Calculated properties

crystal & symmetry & case & theory & computed Eg(surface) [eV] \\
\hline
orthorhombic Sr3Cu2O5 & No. 71 & (0 0 1) face, outermost layer O, subsurface Sr & r2SCAN & 0.94 \\
AgP2 & P21/c & (10-1) surface, ending in P over P and Ag & r2SCAN & 0.00 \\
monoclinic Sr3AlN3 & No. 14 & (0 0 1) face, outermost layer Sr, subsurface N & r2SCAN & 0.80 \\
monoclinic SrTeO3·H2O & No. 14 & (1 1 0) face, outermost layer Te, subsurface H & r2SCAN+rVV10 & 4.06 \\
Sr6Si2O & P21/c & (001) surface, ending in half a plane of O over 2 Sr & r2SCAN & 0.00 \\
monoclinic Sr3Fe2WO9 & No. 12 & (1 0 0) face, outermost layer O, subsurface O & r2SCAN+U & 1.97 \\
rhombohedral SbI3 & - & (10-14) face, outermost layer I (out of SbI2), subsurface a half layer of I, SbI (out of SbI2) and SbI2 & r2SCAN+rVV10 & 2.25 \\